W at the Σ13(510)[001] symmetric tilt GB in bcc Mo, substitutional solute on the Mo site, 3.95 atoms nm⁻² by r2SCAN + Landauer transport (remark: this method missed its lab check on pure metals' clean boundaries; the solute hardly binds there; the solute's site lies off the boundary plane; may not be converged) -> added area-specific resistance vs. the undoped boundary 0.024 fΩ m², ASR (area-specific resistance) 0.612 fΩ m², average reflection probability R 43.1 %, Landauer conductance per unit cross-sectional area 0.7034 ×10¹⁵ S/m²
interstitial C at the asymmetric 70° grain boundary (10 -6 -4 1)/(8 -6 -2 -9) in hcp Ru, site ranked 29 of 94 from the most stable by a learned potential, 0.99 solute atoms per nm² by r2SCAN + Landauer transport (remark: this method missed its lab check on pure metals' clean boundaries) -> added area-specific resistance vs. the undoped boundary 0.095 fΩ m², ASR (area-specific resistance) 0.854 fΩ m², ⟨R⟩ for electrons impinging from the (10 -6 -4 1) grain 54.7 %, ⟨R⟩ for electrons impinging from the (8 -6 -2 -9) grain 60.1 %, Landauer conductance per unit cross-sectional area 0.6720 ×10¹⁵ S/m²